First-principles data

Tl3Fe2Cl9 [P63mc], transition: Curie by r2SCAN+U+rVV10 fit to orders => mean-field Curie temperature by the fit to orders 267 K, Curie-Weiss temperature by the fit to orders -353 K, magnon bandwidth by the fit to orders 26 meV
Al2Fe3CoO8 [C222_1], transition: Curie by r2SCAN+U fit to orders => mean-field Curie temperature by the fit to orders 234 K, Curie-Weiss temperature by the fit to orders -253 K, magnon bandwidth by the fit to orders 35 meV, spin-wave stiffness by the fit to orders 255 meV Å²
NaMn2F5 [P-1], transition: Curie by r2SCAN fit to orders, mean field => mean-field Curie temperature by the fit to orders 102 K
Cr2ZnSe4 [Fd-3m] by r2SCAN fit to orders, mean field => mean-field Curie temperature by the fit to orders 193 K
Fe4CoMgO8 [F-43m], transition: Curie by r2SCAN+U fit to orders => mean-field Curie temperature by the fit to orders 268 K, Curie-Weiss temperature by the fit to orders -147 K, magnon bandwidth by the fit to orders 88 meV, spin-wave stiffness by the fit to orders 31 meV Å²
PdCoF6 [R-3] by r2SCAN+U fit to orders, mean field => mean-field Curie temperature by the fit to orders 22 K
K3Cr4F12 [R-3], transition: Curie by r2SCAN+U fit to orders, mean field => mean-field Curie temperature by the fit to orders 273 K
double perovskite OsCrCa2O6, transition: Curie by r2SCAN+rVV10 fit to orders, mean field => mean-field Curie temperature by the fit to orders 638 K
MnCoAc2O6 [Fm-3m] by r2SCAN+U fit to orders, mean field => mean-field Curie temperature by the fit to orders 527 K
CrK2Cl4 [Cmce] by r2SCAN+U+rVV10 fit to orders, mean field => mean-field Curie temperature by the fit to orders 376 K
NiCrO(PO4) [C2/c], transition: Curie by r2SCAN+U fit to orders, mean field => mean-field Curie temperature by the fit to orders 74 K
Mn11Co4O24 [Cm], transition: Curie by r2SCAN+U fit to orders => mean-field Curie temperature by the fit to orders 306 K, Curie-Weiss temperature by the fit to orders 12 K, magnon bandwidth by the fit to orders 94 meV, spin-wave stiffness by the fit to orders 142 meV Å²
FeMnBa2O6 [R-3m], transition: Curie by r2SCAN+U fit to orders, mean field => mean-field Curie temperature by the fit to orders 157 K
Co2RbF6 [F-43m], transition: Curie by r2SCAN+U fit to orders => mean-field Curie temperature by the fit to orders 401 K
WTiO4 [I4_1md], transition: Curie by r2SCAN+U fit to orders, mean field => mean-field Curie temperature by the fit to orders 228 K
VFe3O6 [R-3], transition: Curie by r2SCAN+U fit to orders, mean field => mean-field Curie temperature by the fit to orders 920 K
LiFe2F6 [P3], transition: Curie by r2SCAN+U fit to orders => mean-field Curie temperature by the fit to orders 133 K, Curie-Weiss temperature by the fit to orders -33 K, magnon bandwidth by the fit to orders 21 meV, spin-wave stiffness by the fit to orders 30 meV Å²
CrI3 [C2/m] by r2SCAN+rVV10 fit to orders, mean field => mean-field Curie temperature by the fit to orders 104 K
CrAt3 [R-3] by r2SCAN+rVV10 fit to orders, mean field => mean-field Curie temperature by the fit to orders 169 K
CrFeTlF6 [I-4m2], transition: Curie by r2SCAN+U fit to orders, mean field => mean-field Curie temperature by the fit to orders 96 K
MnKF4 [R-3], transition: Curie by r2SCAN fit to orders, mean field => mean-field Curie temperature by the fit to orders 149 K
V3Fe3O10 [P-1], transition: Curie by r2SCAN+U fit to orders => mean-field Curie temperature by the fit to orders 360 K, Curie-Weiss temperature by the fit to orders -206 K
Co2MgO3 [C2/m], transition: Curie by r2SCAN+U fit to orders, mean field => mean-field Curie temperature by the fit to orders 231 K
Fe8Si3O16 [P1], transition: Curie by r2SCAN+U fit to orders => mean-field Curie temperature by the fit to orders 724 K, Curie-Weiss temperature by the fit to orders -259 K, magnon bandwidth by the fit to orders 143 meV, spin-wave stiffness by the fit to orders 104 meV Å²
MnOF [P4_12_12], transition: Curie by r2SCAN+U fit to orders, mean field => mean-field Curie temperature by the fit to orders 182 K
VCrO3F [Amm2], transition: Curie by PBE+U fit to orders, mean field => mean-field Curie temperature by the fit to orders 259 K
Mn3Cd2O8 [C2/m], transition: Curie by r2SCAN+U fit to orders, mean field => mean-field Curie temperature by the fit to orders 96 K